* gas-phase reaction W(CH3O)Br4 + CH3OH → W(CH3O)2Br3 + HBr: ωB97X-D3(BJ) W–Br bond distance (reacting bond, first reactant) 2.40 Å, Mayer bond order of the reacting W-Br bond in the first reactant 1.16, Hirshfeld atomic charge on tungsten in reactant 1 0.49 e, second reactant's reacting H–O bond length 0.96 Å, BO_Mayer(H–O) of the reacting bond in reactant 2 0.98